We ran DFT (PBEsol) on a neutral nitrogen-site vacancy (V_N) (site 1 of 2) in CuK3C4N4 (space group R3c, #161) (24-atom cell) and found that its net spin magnetization integrated over the cell is 3 Bohr magnetons and its maximum local spin moment is 1.511 Bohr magnetons.